When ZrSe2 on HfSeS is calculated with r²SCAN+rVV10, the binding energy is 13.61 meV/Å², the spacing is 3.367 Å and the interface dipole is 0.032 eV. We ran r²SCAN+rVV10 on MgAl2Se4 on MoTeS and found that its binding energy is 14.54 meV/Å², its spacing is 3.481 Å and its interface dipole is -0.152 eV. When a bilayer with PtSSe on top of WTeS is calculated with r²SCAN+rVV10, the binding energy is 16.27 meV/Å², the spacing is 3.418 Å and the interface dipole is -0.066 eV. We ran r²SCAN+rVV10 on a bilayer with WTeSe on top of HfS2 and found that its binding energy is 15.80 meV/Å², its spacing is 3.396 Å and its interface dipole is -0.084 eV. We ran r²SCAN+rVV10 on a bilayer with HfSeS on top of PdSe2 and found that its binding energy is 13.82 meV/Å², its spacing is 3.251 Å and its interface dipole is 0.044 eV. We ran r²SCAN+rVV10 on a bilayer with MoS2 on top of HfSeS and found that its binding energy is 15.59 meV/Å², its spacing is 3.384 Å and its interface dipole is -0.002 eV. When a bilayer with MoSTe on top of MoTe2 is calculated with r²SCAN+rVV10, the binding energy is 17.42 meV/Å², the spacing is 3.937 Å and the interface dipole is -0.055 eV. We ran r²SCAN+rVV10 on SbI3 on GaSe and found that its binding energy is 10.28 meV/Å², its spacing is 3.721 Å and its interface dipole is -0.01 eV.